Zn7S3Te4 (space group Imm2), neutral S vacancy (site 2 of 2), 28-atom cell, from the pure elements | GGA-PBEsol | formation energy: 3.35 eV
Hf2Zr2NbS10 (space group No. 164), neutral S-on-Zr antisite (S_Zr), vs. pure elements, 45 atoms/cell | r²SCAN (remark: doubtful: it includes the strain energy of another functional's geometry) | formation energy: 7.08 eV